Compound; Symmetry; System; Method; Result; experimental value
CdHg3Br8; P-42m; -1% biaxial strain in the (001) plane; PBE+D3(BJ); "lattice constant a 5.853 angstrom; unit-cell edge length c 11.58 angstrom; ρ 5.665 g/cm³; mean nearest-neighbour (NN) spacing 2.650 angstrom; shortest Br–neighbor distance in the first coordination shell 2.630 angstrom; longest Br–X distance (X = first-shell neighbor) 2.665 angstrom"; -
rock-salt NaF; Fm-3m; +0.75% biaxial strain in the (111) plane; PBEsol; "lattice constant a 4.643 angstrom; ρ 2.787 g/cm³; mean nearest-neighbour (NN) spacing 2.321 angstrom; shortest Na–neighbor distance in the first coordination shell 2.321 angstrom; longest Na–X distance (X = first-shell neighbor) 2.321 angstrom; lattice strain Δd/d0 of the (111) planes -0.540 %"; unstrained NaF (Fm-3m): a = 4.63 Å (298 K), density = 2.808 g/cm³ (single crystal, 260 K)